With HSE06+D3, we obtain for a sheet of GaAlSeS (P-3m1) (4 layers) a cleavage energy of 0.19 J/m². With DFT-LDA, we obtain for Mn$_{8}$Si (I4/mmm) a density of states within about 0.2 eV of the Fermi level of 1.260 states/eV per atom. With GGA-PBEsol, we obtain for a (100) slab of GdPd$_{2}$Si (Pnma) (11.0 Å thick) a net moment of 1.79 μB per atom. With HSE, we obtain for Ti2Ni2CuAl5 (P4/mbm) (remark: doubtful: it includes the strain energy of another functional's geometry) an energy of formation of -0.46 eV per atom.